DFT results

## Cd$_{2}$GaNaSSe$_{3}$ (Cm, #8)
DFT-HSE06 results
computed lowest direct band-gap energy E$_{dir}$: 2.192 eV

## As$_{4}$CdMg$_{4}$Zn (Cm, #8)
PBEsol0 results
computed lowest direct band-gap energy E$_{dir}$: 1.732 eV